First-principles data

| Crystal | Symmetry | System | Method | Remark | Result |
|---|---|---|---|---|---|
| NiCuSnBi | P3m1 | - | PBE | - | volume 19.7 Å³/atom |
| ordered W0.5Mo0.5Se2 | - | 2D sheet, under an in-plane biaxial strain of +2% | GFN1-xTB (tight binding) | - | lowest optical phonon at the zone centre (negative if imaginary) 84.95 cm⁻¹ |
| tetragonal ordered Cd0.5Zn0.5S | P-4m2 | - | rSCAN | doubtful: it includes the strain energy of another functional's geometry | energy relative to the R3m structure -14.61 meV/atom |
| Zn5S3Se2 | R3m | at 3 GPa | PBEsol | - | change in volume -3.734 % |
| tetragonal strontium acetylide | - | - | PBEsol | - | lowest optical phonon at the zone centre (negative if imaginary) 197.6 cm⁻¹ |
| trigonal ZrSi2CGe2 | P3m1 | - | PBEsol | - | volume 16.3 Å³/atom |
| orthorhombic lead(II) zirconate | Amm2 | shear strain of +1.12% between the [001] and [010] directions | PBE | - | energy relative to the unstrained cell 0.156 meV/atom; shear stress 0.296 GPa |
| hexagonal Tb3Gd2Pt3 | P63/mcm | - | PBE+U | - | lattice constant a 8.499 Å; lattice constant c 6.294 Å |
| K2ClBr | R-3m | +1% biaxial strain in the (0001) plane | MACE-MPA-0 (machine-learned potential) | - | energy relative to the unstrained cell 0.606 meV/atom; mean in-plane stress, positive in tension 0.274 GPa |
| monoclinic H3TeCCl3 | P21/c | -2% axial strain in the [010] direction | r2SCAN+D3(BJ) | - | longest distance from Cl to its first shell of neighbours 2.985 Å; mean transverse strain 0.634 % |
| orthorhombic ordered Ta0.25Nb0.75N | Pmmm | - | WC | - | density of states within about 0.2 eV of the Fermi level 0.421 states/eV per atom |
| triclinic Al2Ge4O11 | P-1 | -1% axial strain in the [010] direction | r2SCAN+D3(BJ) | - | mean electron effective mass 0.44 m_e |